First-principles data

missing O atom near the interface of amorphous Y2O3 with amorphous SiO2, 0.7 Å into the amorphous Y2O3 from interface 1, at a site bonded to 1 Si + 3 Y by HSE06 (remark: one site in one model; a nearby site is lower; a lower state of another sort isn't counted; this method missed its lab check) => transition level above valence band of amorphous Y2O3 (+1/0) 2.36 eV, transition level below conduction band of amorphous Y2O3 (+1/0) 2.79 eV, transition level above valence band of amorphous SiO2 (+1/0) 3.80 eV, transition level below conduction band of amorphous SiO2 (+1/0) 3.67 eV